Within r2SCAN+rVV10, the (11-20) surface of Mg3MoO6 in R-3 is found to have a surface energy γ of 1.22 J/m².

Within DFT (r2SCAN), a (10-2)-oriented monoclinic Ti(CO3)2 surface in P21/c is found to have a surface energy γ of 0.60 J/m².

Within DFT (r2SCAN), a (112)-oriented tetragonal Pt4Zn3Al surface in I4/mmm is found to have a surface energy γ of 1.65 J/m².

The (101) surface of Ta4NiB in P4/mcc (no spin) was studied in DFT (r2SCAN), where its surface energy γ equals 3.15 J/m².

Within DFT-PBEsol, a (013)-oriented orthorhombic Hf3Re surface in Immm is found to have a surface energy γ of 2.17 J/m².

Within r2SCAN+rVV10, a (111)-oriented cubic ScTaRu2 surface in Fm-3m is found to have a surface energy γ of 3.10 J/m².

The (10-11) surface of Fe3GaSn2 in P6/mmm was studied in DFT (r2SCAN), where its surface energy γ equals 1.34 J/m².

Within r2SCAN+rVV10, a (001)-oriented orthorhombic MgMoTeO6 surface in P21212 is found to have a surface energy γ of 0.27 J/m².

Within DFT (r2SCAN), a (110)-oriented monoclinic BaBiO3 surface in C2/m is found to have a surface energy γ of 0.65 J/m².

a (001)-oriented orthorhombic BaHo2Te4 surface in Pnma was studied in r2SCAN+rVV10, where its surface energy γ equals 0.65 J/m².

Within RPBE, a (110)-oriented cubic Ni3RhGe8 surface in Pm-3m (no spin) is found to have a surface energy γ of 0.67 J/m².

The (102) surface of cupromolybdite (Cu3Mo2O9) was studied in DFT (r2SCAN) (remark: may be polar), where its surface energy γ equals 0.40 J/m².

a (011)-oriented triclinic AgGa3(NO2)4(NO3)16 surface in P1 was studied in r2SCAN+rVV10, where its surface energy γ equals 0.18 J/m².

Within r2SCAN+rVV10, a (102)-oriented orthorhombic HfTi3N2 surface in Amm2 is found to have a surface energy γ of 2.65 J/m².

a (012)-oriented orthorhombic Ca3Pd2Ga9 surface in Immm was studied in DFT (r2SCAN), where its surface energy γ equals 0.99 J/m².

a (102)-oriented orthorhombic Cs2TeO4 surface in Pnma was studied in r2SCAN+rVV10, where its surface energy γ equals 0.32 J/m².

Within DFT (r2SCAN), the (114) surface of Mg3Zn12GeTe16 in I-4m2 is found to have a surface energy γ of 0.28 J/m².

Within DFT (r2SCAN), a (201)-oriented cubic WSi surface in P213 is found to have a surface energy γ of 2.53 J/m².

Within r2SCAN+rVV10, a (10-10)-oriented trigonal MgZn4Te5 surface in P3m1 is found to have a surface energy γ of 0.39 J/m².

Within r2SCAN+rVV10, a (102)-oriented tetragonal PtSe surface in P42/mmc (remark: may be polar) is found to have a surface energy γ of 1.03 J/m².

Within DFT (r2SCAN), a (011)-oriented monoclinic TmCuMo2O8 surface in P2/c is found to have a surface energy γ of 0.46 J/m².

Within DFT (r2SCAN), a (10-14)-oriented rhombohedral Ta5W2 surface in R-3m is found to have a surface energy γ of 3.14 J/m².

a (111)-oriented monoclinic K4Au8Ga surface in C2/m was studied in DFT (r2SCAN), where its surface energy γ equals 0.48 J/m².

Within DFT (LDA), a (010)-oriented orthorhombic LaNi4Si surface in Cmmm (no spin) is found to have a surface energy γ of 1.97 J/m².